Calculated properties

r2SCAN+U gives LuCuO3 (space group P-1) a net spin moment of 0.00 Bohr magnetons per atom.
r²SCAN predicts that the (2 2 1) Mg2Pd2H surface (space group Cmce) has a WF of 4.06 eV.